Simulation summary

r2SCAN+rVV10 run on monoclinic CaHPO4·2H2O (No. 9) finished: square root of the a-axis mean-square displacement of P at 298 K = 0.080 Å, P rms displacement from equilibrium along b, ⟨u_b²⟩^(1/2), at 298 K = 0.086 Å, rms displacement of P along c at 298 K = 0.084 Å, square root of the a-axis mean-square displacement of O at 298 K = 0.125 Å, O rms displacement from equilibrium along b, ⟨u_b²⟩^(1/2), at 298 K = 0.109 Å, rms displacement of O along c at 298 K = 0.125 Å
HSE06 with spin–orbit coupling run on monoclinic Ba2Ta2O7 (No. 12), holes finished: maximum S²σ/τ at 300 K = 10 ×10¹⁰ W/(m K² s), maximum S²σ/τ at 600 K = 13 ×10¹⁰ W/(m K² s), maximum S²σ/τ at 900 K = 13 ×10¹⁰ W/(m K² s)